{"formula": "tetragonal ordered Zr0.5Ti0.5PdCuAl", "sg": "P-4m2", "case": "+1.5% [001] uniaxial strain", "xc": "DFT (PBEsol)", "volume [Å³ per atom]": 14.9}
{"formula": "trigonal Pd2AsTe3", "sg": "P-3m1", "xc": "rVV10", "remark": "doubtful: it includes the strain energy of another functional's geometry", "energy of formation [eV per atom]": -0.16}
{"formula": "Mn2CSb", "sg": "P63/mmc", "xc": "DFT (r2SCAN)", "elastic constant C13 [GPa]": 58.57, "elastic constant C33 [GPa]": 135.9, "elastic constant C44 [GPa]": 9.30, "largest spin moment on one atom [μB]": 2.668, "Poisson's ratio (Hill average)": 0.385}
{"formula": "tetragonal CrCu5", "sg": "P4/mmm", "xc": "DFT (r2SCAN)", "remark": "not the ground state; doubtful", "density of states within about 0.2 eV of the Fermi level [states/eV per atom]": 0.530}
{"formula": "trigonal PdNi2Cu2In", "sg": "P3m1", "xc": "r²SCAN-L", "volume [Å³ per atom]": 13.4}
{"formula": "orthorhombic Mg2CdS2Te", "sg": "Cmc21", "xc": "hybrid DFT (HSE06)", "computed band gap [eV]": 3.10}
{"formula": "tetragonal W3Mo4", "sg": "I4/mmm", "xc": "r²SCAN+D3(BJ)-ATM+SOC", "volume [Å³ per atom]": 15.7}
{"formula": "Ba2MnZn2As2O2", "sg": "I4/mmm", "case": "spins ferromagnetic", "xc": "PBEsol+SOC", "net moment [μB per atom]": 0.52}